crystal & case & functional & remark & result \\
\hline
clean Ru(0001) & reaction C3H8N* + H2O → NMe3 + OH* at a full inhibitor layer of trimethylamine (bound by NMe3 → C3H8N* + ½ H2; 3.2 per nm²), 1.57 nm² of surface per supercell & RPBE//r2SCAN+rVV10 & r2SCAN+rVV10 missed its lab check on layers' densities and losses; includes a rearrangement of the surface & activation barrier (from the adsorbed state) 1.12 eV \\
clean W(110) & triisobutylaluminium adsorbed on a full inhibitor layer of butanethiol (bound by BuSH → C4H9S* + ½ H2; 6.1 per nm²), 1.48 nm² of surface per supercell & transition-state theory on optB88-vdW//r2SCAN+rVV10 & not checked against measurements; with estimated vibrations & log10 of the rate constant of molecular desorption in s⁻¹ (150 °C) 11.6 \\
methylated amorphous SiO$_2$ with 2.8 Si-CH$_3$/nm² and 1.4 OH/nm² (model of SiOCH) & reaction O-H* + Ni(dmap)2 → O-Ni(dmap)* + Hdmap (Ni(dmap)2 = bis(1-dimethylamino-2-propoxo)nickel), 1.45 nm² of surface per supercell & r2SCAN+rVV10 & not checked against measurements; one patch of a glass that a learned potential made; the slab may have a lower form & reaction energy (from the separated reactants to the adsorbed products) -1.14 eV; reaction energy (from the separated reactants to the separated products) 0.22 eV; desorption energy of the gaseous product 1.36 eV \\
clean Cu(111) & reaction [C4H9S]* + HfCp2Me2 → Me* + [C4H9S]Hf(C5H5)2Me (HfCp2Me2 = bis(cyclopentadienyl)dimethylhafnium) at a full inhibitor layer of butanethiol (bound by BuSH → C4H9S* + ½ H2; 6.1 per nm²), less one molecule per cell,, 1.48 nm² periodic slab, gas held at 10 Pa & transition-state theory on optB88-vdW//r2SCAN+rVV10 & not checked against measurements; a structure isn't fully relaxed; from a constrained structure, not a true saddle; the final products' energy is unknown; with estimated vibrations & log10 of the net rate per site in s⁻¹, ignoring competing reactions (150 °C) -40.2; log10 of the net rate per site in s⁻¹, ignoring competing reactions (250 °C) -32.9; log10 of the net rate per site in s⁻¹, ignoring competing reactions (350 °C) -27.9 \\
Co(0001) slab carrying a complete H adlayer in the fcc hollows & reaction MoO2Cl2 → MoO2Cl* + Cl*, 0.84 nm² of surface per supercell & RPBE//r2SCAN+rVV10 & not checked against measurements & reaction energy (from the separated reactants to the adsorbed products) 2.14 eV \\
amorphous MoO3 with 4.1 OH per nm² (a model of molybdenum's native oxide), carrying the product of O-H* + Mo(NMe2)4 → O-Mo(NMe2)3* + HNMe2 & H2 adsorbed, 1.46 nm² of surface per supercell & r2SCAN+rVV10 & includes a rearrangement of the surface; its electronic state is in doubt; one patch of a glass that a learned potential made; the precursor's own reaction is doubtful & shortest distance from the molecule's H to the surface's Mo 2.20 Å; net Bader charge of the adsorbed molecule 0.03 e \\
bare TiN(100) & reaction [C6H6N]* + NiCp2 → C5H5* + [C6H6N]Ni(C5H5) (NiCp2 = bis(cyclopentadienyl)nickel) at a full inhibitor layer of aniline (bound by aniline → C6H6N* + ½ H2; 4.5 per nm²), 1.78 nm² cell & r2SCAN+rVV10 & not checked against measurements; a structure isn't fully relaxed; from a constrained structure, not a true saddle & transition-state energy (relative to the separated reactants) 3.80 eV \\
model native oxide of W: a-WO$_3$, 4.1 OH nm⁻² & H2O adsorbed on a full inhibitor layer of ethanol (bound by EtOH + OH* → C2H5O* + H2O; 3.4 per nm²), 1.46 nm² of surface per supercell & r2SCAN+rVV10 & one patch of a glass that a learned potential made & shortest distance from the molecule's O to the surface's W 2.37 Å; shortest distance from the molecule's H to the surface's O 1.71 Å; net Bader charge of the adsorbed molecule 0.04 e \\
clean Mo(110) & reaction MoF6 → MoF4* + F* + F* at a full inhibitor layer of butylphosphonic acid (bound by BuPO3H2 → PC4H10O3* + ½ H2; 5.9 per nm²), less one molecule per cell,, 1.54 nm² of surface per supercell & rev-vdW-DF2//r2SCAN+rVV10 & not checked against measurements; its electronic state is in doubt; other bonds change too; the reference layer relaxed to a lower form; the top may be a constrained point on the way into the layer & transition-state energy (relative to the separated reactants) 1.52 eV \\
pristine cubic TaN(100), distorted & reaction MoO2Br2 → MoO2Br* + Br*, 1.54 nm² periodic slab, gas held at 10 Pa & transition-state theory on r2SCAN+rVV10 & this method missed its lab check on sticking probabilities; a structure isn't fully relaxed; other bonds change too; the ideal slab's distortion is peculiar to this cell & Arrhenius activation energy of the reaction from the adsorbed state (250 °C) 0.57 eV; log10 of the prefactor of the reaction from the adsorbed state in s⁻¹ (250 °C) 12.8; log10 of the rate constant of the reaction from the adsorbed state in s⁻¹ (250 °C) 7.3; log10 of the reverse rate constant in s⁻¹ (250 °C) 10.5; log10 of the forward rate per site in s⁻¹, ignoring the reverse reaction (250 °C) 4.1 \\
Si0.5Ge0.5(100)-(2×1), with one H on each dimer atom & reaction Si-H* + RuO4 → Si-(RuO4·H)*, 1.22 nm² cell & r2SCAN+rVV10 & this method missed its lab check on barriers; a lower, reacted state exists; one random arrangement of the alloy & activation barrier (from the adsorbed state) 0.09 eV \\
hydroxylated hexagonal La$_2$O$_3$(0001) slab with a surface OH concentration of 10.0 nm⁻² & reaction [C4H9S]* + MoO2Cl2 → Cl* + [C4H9S]MoO2Cl at a full inhibitor layer of butanethiol (bound by BuSH + OH* → C4H9S* + H2O; 5.8 per nm²), 1.20 nm² periodic slab, gas held at 10 Pa & transition-state theory on rev-vdW-DF2//r2SCAN+rVV10 & not checked against measurements; from a constrained structure, not a true saddle; in the adsorbed product the ligand only bridges to the surface; other bonds change too; the constraint may raise the top; the slab has a lower form; the surface has many forms, and lower ones may exist; with estimated vibrations & log10 of the net rate per site in s⁻¹, ignoring competing reactions (250 °C) -14.9; log10 of the net rate per site in s⁻¹, ignoring competing reactions (400 °C) -11.9; log10 of the net rate per site in s⁻¹, ignoring competing reactions (550 °C) -9.9 \\
Si(100)-(2×1), with one NH2 and one H on each dimer, and every NH2 on the same side of the row & (cyclopentadienyl)tris(dimethylamido)hafnium adsorbed, 1.18 nm² cell & transition-state theory on HSE06-D3(BJ)//r2SCAN+rVV10 & not checked against measurements & Arrhenius activation energy of molecular desorption (250 °C) 0.71 eV; log10 of the rate constant of molecular desorption in s⁻¹ (150 °C) 10.8; log10 of the rate constant of molecular desorption in s⁻¹ (250 °C) 12.5 \\
hydroxylated rutile SnO2(110), with 4.7 terminal OH and 4.7 bridging OH per nm² & reaction O-H* + HfCl4 → O-HfCl3* + HCl at a full inhibitor layer of (dimethylamino)trimethylsilane (bound by SiMe3(NMe2) + H* → SiC3H9* + C2H7N; 2.3 per nm²), less one molecule per cell,, 1.29 nm² cell, gas at 10 Pa & transition-state theory on HSE06-D3(BJ)//r2SCAN+rVV10 & not checked against measurements; an unconfirmed saddle; sensitive to the slab's thickness; with estimated vibrations & Arrhenius activation energy of the reaction from the adsorbed state (250 °C) 0.82 eV; log10 of the rate constant of the reaction from the adsorbed state in s⁻¹ (250 °C) 5.2; log10 of the reverse rate constant in s⁻¹ (250 °C) 10.8; log10 of the reaction probability per collision (250 °C) 0.0 \\
a-Al$_2$O$_3$ (F coverage: 7.2 nm⁻²) & reaction [C6H7N]* + MoCl5 → [C6H7N]·MoCl5 at a full inhibitor layer of aniline (bound by aniline → aniline*; 0.9 per nm²), 1.11 nm² periodic slab, gas held at 10 Pa & transition-state theory on rev-vdW-DF2//r2SCAN+rVV10 & not checked against measurements; one patch of a glass that a learned potential made; the slab has a lower form; with estimated vibrations & log10 of the net rate per site in s⁻¹, ignoring competing reactions (250 °C) -5.7; log10 of the net rate per site in s⁻¹, ignoring competing reactions (400 °C) -4.8; log10 of the net rate per site in s⁻¹, ignoring competing reactions (550 °C) -4.2 \\
bare Ru(0001) versus hydroxylated monoclinic ZrO$_2$($\bar{1}$11), with 4.5 bridging OH per nm² & initial uptake of bis(acetylacetonato)dicarbonylruthenium with no inhibitor, precursor pressure at the surface 10 Pa & transition-state theory on r2SCAN+rVV10 (no better than guessing on published processes) & this method missed its lab check on sticking probabilities; first steps on ideal surfaces, not a film's selectivity; the limits are for a further step that takes 1 s or no time; this approach missed its lab check on selectivity; uptake on Ru(0001) may be too high; uptake on ZrO2 may be too high & lower limit of log10 of the uptake rate on Ru(0001) over that on ZrO2 (250 °C) 0.0; lower limit of log10 of the uptake rate on Ru(0001) over that on ZrO2 (350 °C) 2.6; upper limit of log10 of the uptake rate on Ru(0001) over that on ZrO2 (250 °C) 1.7; upper limit of log10 of the uptake rate on Ru(0001) over that on ZrO2 (350 °C) 4.1 \\